Computed values

According to hybrid DFT (HSE06), lautite (CuAsS) has a calculated smallest valence-to-conduction band separation at the same k-point of 0.95 eV and a calculated electronic band gap E<sub>g</sub> with SOC included of 0.57 eV.
According to DD-RSH-CAM with spin-orbit coupling, CdSb2S4 (C2/m) has a calculated DD-RSH-CAM direct–fundamental gap difference E<sub>g</sub>,dir − E<sub>g</sub> of 0.22 eV.
According to DFT (r2SCAN), Ti<sub>5</sub>ScN<sub>6</sub> (C2/m) has a γ (most stable face and termination) of 1.47 J m-2 and a Φ (lowest-energy face, lowest-energy termination) of 2.55 eV.
At the hybrid DFT (HSE06) level, MoNd<sub>3</sub>O<sub>7</sub> (P2<sub>1</sub>2<sub>1</sub>2<sub>1</sub>) (remark: 4f levels left out) shows a calculated smallest valence-to-conduction band separation at the same k-point of 2.15 eV and a calculated electronic band gap E<sub>g</sub> with SOC included of 1.95 eV.
According to DFT (r2SCAN), ZrBiO<sub>4</sub> (P2/c) has a D<sub>calc</sub> of 7.36 g/cm³, an energy relative to competing phases of 82 meV atom⁻¹ and a cohesive energy of the solid of 5.56 eV per atom.
According to DFT (r2SCAN), SnPdY(210) (Pnma) has an electron work function of 3.60 eV.
According to DFT (r2SCAN), SrNi3 (R-3m) has a bulk modulus B of 97 GPa.
At the DFT (r2SCAN) level, beta-strontium carbodiimide shows a bulk modulus B of 62 GPa.
According to hybrid DFT (HSE06), alpha-AgGaO2 (R-3m) (carriers: holes) has a m<sub>h</sub>* in the lightest direction (HSE06) of 0.90 m₀, a largest eigenvalue of the HSE06 hole effective mass tensor of 1.07 m₀, an assured HSE06 hole DOS effective mass of 4.00 m₀, a valence-band N<sub>v</sub>*K* at the HSE06 level of 14.3, an assured hole complexity factor calculated with the HSE06 hybrid functional of 11.6 and a minimum vertical separation between the two highest valence bands near the VBM (HSE06) of 1.08 eV.
At the DFT (r2SCAN) level, a dilute Se solute in TiV2C2 (Immm) shows a C-site substitutional solution enthalpy of Se of 2.26 eV, a ΔH<sub>sol</sub>(Se on C site) at saturation of 4.33 eV and a change in supercell volume on replacing one carbon atom with selenium of 14.0 Å^3.
At the r²SCAN+rVV10 level, Al<sub>2</sub>Sr<sub>3</sub>As<sub>4</sub> (C2/c) shows a Wulff shape elongation of 1.05, an equilibrium crystal shape (ECS) flatness of 1.13, an area fraction of the dominant facet family in the Wulff shape of 21 %, an area-weighted mean surface energy from the Wulff construction of 0.77 J m-2, a formation energy at a particle size of 5 nm of -1.002 eV per atom and an equilibrium morphology sphericity of 0.92.
According to DFT (r2SCAN), ZnCdSi<sub>2</sub>As<sub>4</sub> (I-4) has a G-modulus of 41 GPa and a modulus of elasticity in tension of 103 GPa.